| crystal | symmetry | system | functional | remark | typical distance from S to the nearest S [Å] | typical distance from S to the nearest Rh [Å] | typical distance from Rh to the nearest Rh [Å] |
|---|---|---|---|---|---|---|---|
| Rh | Fm3̄m | S randomly substituted for Rh, concentration of 5.8 per 100 host sites | DFT (PBEsol) | many defects may have changed form on relaxing | 3.58 | 2.29 | 2.64 |